First-principles data

r²SCAN gives P substituting for Al at the Σ5 (310)[001] symmetric tilt grain boundary in IrAl with the CsCl structure (substituting for Al 1.3 Å from the boundary plane, one solute atom per 0.85 nm²) (remark: not checked against measurements) a solute segregation energy, referenced to a substitutional site in bulk IrAl (negative values favour segregation) of -2.30 eV.